{"compound": "Be2ZnCdSe4", "space_group": "I-4", "method": "HSE06", "remark": "doubtful: it includes the strain energy of another functional's geometry", "mixing enthalpy with respect to I-42d BeCdSe₂ and I-42d BeZnSe₂ [meV per atom]": 9.139}